DFT results

| crystal | space group | theory | result |
|---|---|---|---|
| hexagonal FeGa$_{2}$Al$_{6}$ intermetallic | P$\bar{6}$2m | r2SCAN meta-GGA | mean Bader charge on iron atoms -3.97 e; mean Bader charge on gallium atoms -1.81 e; mean Bader charge on aluminum atoms 1.26 e |
| orthorhombic Cu$_{2}$SiSe$_{3}$ | Imm2 | r2SCAN meta-GGA | ε$_{2}$ at 0.5 eV excluding the intraband (Drude) term 2.7; ε$_{2}$ at 0.75 eV excluding the intraband (Drude) term 3.7; ε$_{2}$ at 1 eV excluding the intraband (Drude) term 5.5; ε$_{2}$ at 1.25 eV excluding the intraband (Drude) term 4.4; ε$_{2}$ at 1.5 eV excluding the intraband (Drude) term 3.2; ε$_{2}$ at 2 eV excluding the intraband (Drude) term 2.4 |